Simulation summary

## tetragonal BiBaNa in #129
PET-OMat-S (machine-learned potential) results
min. optical phonon freq. at Γ (imag. as negative): 42.38 1/cm
lattice thermal conductivity at 300 K, averaged over x, y and z: 1.782 W m-1 K-1
basal-plane (⊥ c) lattice thermal conductivity at T = 300 K: 1.977 W m-1 K-1
phonon thermal conductivity along the c-axis at 300 K: 1.393 W m-1 K-1
mean κ_lat of the monoisotopic crystal at T = 300 K: 1.785 W m-1 K-1

## CaF2-type FeSi2
r2SCAN results
heat of formation: -0.07 eV atom⁻¹
observed: FeSi2 (β-lebeauite, Cmce): formation enthalpy = -19.4 kcal/mol (298 K)

## VMo2P3 in R32
LDA results
density of states N(E) averaged over approximately EF ± 0.4 eV: 0.496 states/eV per atom
ΔH_mix relative to MoP (P-6m2) and VP (P-6m2): -6.020 meV atom⁻¹

## tetragonal VTaC2 in #123
PBEsol results
density of states N(E) averaged over approximately EF ± 0.4 eV: 0.493 states/eV per atom
maximum zone-centre vibrational frequency of the computational cell: 701.9 1/cm
ΔH_mix relative to TaC (Fm-3m) and VC (Fm-3m): 56.99 meV atom⁻¹

## rhombohedral BiCa2ScO6 in #146
PBEsol results
min. optical phonon freq. at Γ (imag. as negative): 169.5 1/cm
average ε∞: 4.939
long-wavelength refractive index n∞ averaged over polarisation directions: 2.222
refractive index difference ne − no: -0.029

## trigonal Zn3Li2 in #164
r2SCAN+SOC results
density of states N(E) averaged over approximately EF ± 0.2 eV: 0.366 states/eV per atom

## rhombohedral Ga3WHf2 in #166
PET-OMAD-S (machine-learned potential) results
min. optical phonon freq. at Γ (imag. as negative): 68.86 1/cm

## tetragonal NiPt2Ti in #123, in the ZrPt2Ni lattice
PBEsol results
min. optical phonon freq. at Γ (imag. as negative): 63.68 1/cm

## monoclinic TlNa2KBr4 in #10
PBEsol+D3 results
average volume per atom: 29.7 Å^3/atom

## tetragonal CuZr2As4 in #115, +0.75% (001) biaxial strain
MACE-MPA-0 (machine-learned potential) results
E_strained − E_unstrained: 1.087 meV atom⁻¹
average in-plane stress (tensile positive): 1.225 GPa

## hexagonal Zn2C in #194
r2SCAN results
density of states N(E) averaged over approximately EF ± 0.2 eV: 0.337 states/eV per atom

## Pt3In in R-3m
r2SCAN results
density of states N(E) averaged over approximately EF ± 0.4 eV: 0.656 states/eV per atom

## chalcopyrite InLiSe2
PBEsol results
remark: without LO-TO splitting
highest optical phonon frequency at Γ: 351 1/cm

## orthorhombic ZrHf2N in #71
WC results
density of states N(E) averaged over approximately EF ± 0.2 eV: 0.677 states/eV per atom
Fermi velocity averaged over the Fermi surface: 3.013 10⁵ m/s

## chalcopyrite-type BeSiP2
PET-OMAD-S (machine-learned potential) results
C44: 78.41 GPa
ν_VRH: 0.227
longitudinal acoustic velocity (polycrystalline average): 8.421 km/s
transverse sound velocity vt of the polycrystalline aggregate: 5.006 km/s
Debye temperature from elastic constants: 648.3 K

## Pb3SrNb2O9 in P-3m1, on the lattice of Ba3SrNb2O9
HSE06 results
calculated minimum direct band gap: 3.846 eV